Formula	Space group	Case	Theory	Remark	Result
orthorhombic HfZrCuSi$_4$	Cmcm, #63	(101) surface plane	r²SCAN	-	WF 4.23 eV
tetragonal FePd$_2$Au	P4/mmm, #123	-	r²SCAN	-	calculated electronic band gap 0.00 eV
rhombohedral Ag$_2$ZrTeO$_6$	R$\bar{3}$, #148	(11$\bar{2}$3) surface plane	r²SCAN	-	E$_{vac}$ − E$_{VBM}$ 5.19 eV
Sr2GaTaO6	I4/m	(100) surface	r²SCAN+rVV10	-	E$_{surf}$ 1.66 J/m2
cubic ordered Hf$_{0.875}$Ti$_{0.125}$O$_2$	Fm$\bar{3}$m, #225	-	r²SCAN0	-	crystal density 10.28 g/cm3; E$_{compound}$ − E$_{competing}$ phases 117 meV per atom
rhombohedral RbTbO$_2$	R$\bar{3}$m, #166	-	HSE	4f levels left out	calculated direct band gap 5.21 eV
Ta5Mo	P4/mmm	(102) surface	r²SCAN	-	E$_{surf}$ 2.82 J/m2
Ba3Au3Zn2	Cmcm	-	GGA-PBEsol	-	crystal density 8.81 g/cm3; E$_{compound}$ − E$_{competing}$ phases 16 meV per atom; DOS at the Fermi level 0.72 per eV per atom